{"formula": "3R-molybdenum diselenide", "xc": "rVV10", "atomic volume [Å3/atom]": 21}
{"formula": "BaMgO2", "sg": "P3121", "xc": "r2SCAN meta-GGA", "atomic volume [Å3/atom]": 17}
{"formula": "Ca2OTe", "sg": "P4/nmm, no. 129", "xc": "MACE-MPA-0 (machine-learned potential)", "atomic volume [Å3/atom]": 23}
{"formula": "BaLaAgS3", "sg": "Cmcm", "xc": "r2SCAN meta-GGA", "atomic volume [Å3/atom]": 26}